RPBE//r²SCAN+rVV10 predicts that an inhibitor layer of butanethiol (bound by BuSH → C4H9S* + H*) on pristine TiC(100) (1.21 nm² periodic slab model) (remark: r2SCAN+rVV10 missed its lab check on layers' densities and losses) has a saturation packing density, limited by available sites or by a loss of over 0.5 eV in energy gain relative to the first molecule of 1.6 molecules per nm².

HISS predicts that V_O–H complex near the a-Al2O3/a-InGa3Zn2O8 interface (0.3 Å deep in a-InGa3Zn2O8, measured from interface 1) (remark: one site in one model; shallow levels aren't counted; the passivant doesn't stay bonded at the defect; includes a wider rearrangement of the stack; its depth differs with its charge) has an energetically favored charge state with the Fermi level at the top of the valence band of amorphous InGa3Zn2O8 of 3 e and a most stable charge state when EF lies at the CBM of a-InGa3Zn2O8 of 1 e.

harmonic transition-state theory on optB88-vdW//rev-vdW-DF2 predicts that RhH(PF3)4* → RhH(PF3)3* + PF3* on Si-terminated RhSi(011) (MnP type, lattice parameters b < a < c) (remark: the same calculation in rev-vdW-DF2 missed its lab check on barriers) has a lg(k_fwd/s⁻¹) at 200 °C of 6.9, a lg(k_fwd/s⁻¹) at 300 °C of 7.9, a lg(k_fwd/s⁻¹) at 400 °C of 8.5, a common logarithm of the rate constant of the back reaction in s⁻¹ per site, at 300 °C and unit coverages of -10.5 and a log10 of the reactive sticking coefficient at 300 °C of -2.4.

r²SCAN on HSE06 geometries predicts that the vacancy-H pair (V(Ga)–H(i)) in zincblende gallium monoarsenide (F-43m) (charge -1, spin 1/2, about Cs symmetry, nucleus: As with 4 Ga at 2.45 to 2.47 Å, 4.15 Å from the atom with the most spin, mean of 2 alike) (remark: probably depends on the cell's size; rough, as it's sensitive to the k-mesh) has an eQV_zz/h at the ⁷⁵As nucleus of 9.03 MHz.